r2SCAN run on Ge6Ni6Zr in P6/mmm, hexagonal finished: absorption of a small sphere in water (400 to 700 nm) = 13 μm²/μm³, absorption of a small sphere in water (700 to 1350 nm) = 4.8 μm²/μm³
r2SCAN run on Ge3Mn2PtSc3 in Amm2, orthorhombic finished: elastic constant (C11) = 183 GPa, elastic constant (C12) = 58.0 GPa, elastic constant (C13) = 84.6 GPa, elastic constant (C22) = 178 GPa, elastic constant (C23) = 65.6 GPa, elastic constant (C33) = 197 GPa
r2SCAN run on Mg5Pd6Sn in Cmmm, orthorhombic finished: permittivity at 633 nm (ε1) = -8.6, permittivity at 633 nm (ε2) = 6.1
r2SCAN run on CaPt4Zn8 in I4/mmm finished: absorption of a small sphere in water (400 to 700 nm) = 28 μm²/μm³, absorption of a small sphere in water (700 to 1350 nm) = 4.0 μm²/μm³
r2SCAN run on Li3N4NbSr2 in Pnnm, orthorhombic finished: formation energy = -1.0 eV/atom
r²SCAN+rVV10 run on C14H10CuO4 in P21/c, monoclinic finished: hole mass (normal to the bc plane) = 2.5 m_e, hole mass (along c) = 30 m_e, hole mass (along b) = 46 m_e
r²SCAN+rVV10 run on NbS2Se2Tl3 in Fmm2, orthorhombic finished: electrons per atom (filled shells, Tl 6s) = 1.9, band centre from the valence band top (filled shells, Tl 6s) = -4.22 eV, electrons per atom (filled shells, Tl 6p) = 1.0, electrons per atom (filled shells, Nb 4d) = 3.9, electrons per atom (filled shells, Se 4p) = 4.4, band centre from the valence band top (filled shells, Se 4p) = -1.87 eV
r2SCAN run on Ag6Pd2Pt in C2/m, monoclinic finished: reflectance (450 nm) = 53 %, reflectance (550 nm) = 58 %, reflectance (633 nm) = 60 %, reflectance (650 nm) = 60 %
r2SCAN run on AlF6Ir in R-3, rhombohedral finished: electron density of states mass = 9.1 m_e, effective density of conduction states at 300 K = 6.9e+20 per cm³, distance to the next conduction band = 0.21 eV, hole mass = 22 m_e, hole density of states mass = 33 m_e, effective density of valence states at 300 K = 4.7e+21 per cm³
r2SCAN run on ZrTi2InN in P4/mmm finished: field gradient Vzz (Zr) = -10.5 ×10²¹ V/m², field gradient's asymmetry (Zr) = 0.06, quadrupole coupling size (Zr) = 44.7 MHz, highest NQR line (Zr) = 13.4 MHz, field gradient Vzz (Ti) = -7.81 ×10²¹ V/m², field gradient's asymmetry (Ti) = 0.47
r2SCAN run on Ga2PdRh in P4/mmm, tetragonal finished: unscreened plasma energy of free electrons = 6.22 eV, least unscreened plasma energy over polarisations = 5.41 eV, lowest plasmon = 18.27 eV, plasmonic quality −ε1/ε2 at 633 nm = 0.15, sunlight absorbed by an opaque piece = 41 %, daylight through a 10 nm film = 35 %
r²SCAN shifted to the HSE06 gap run on CaO6TiW in P-31c, trigonal finished: refractive index at 589 nm (across c) = 2.24, refractive index at 589 nm (along c) = 2.06
HSE06 run on Sb2Se2Te in R3m, rhombohedral finished: calculated least direct gap = 0.64 eV, calculated band gap with spin-orbit coupling = 0.33 eV, calculated least direct gap with spin-orbit coupling = 0.33 eV
r2SCAN run on BaIn3Zn in I-4m2, tetragonal finished: width of hyperbolic range = 0.00 eV, mean interband ε2 from 800 to 2500 nm = 21
r²SCAN+U run on Co2MgO6Sb in R3, rhombohedral finished: energy above hull = 33 meV/atom, density = 5.79 g/cm³, formation energy with spin-orbit coupling = -1.780 eV/atom
HSE06 run on Ca2LaBiO6 in R-3 finished: calculated least direct gap = 4.16 eV, calculated band gap with spin-orbit coupling = 3.88 eV, calculated least direct gap with spin-orbit coupling = 4.20 eV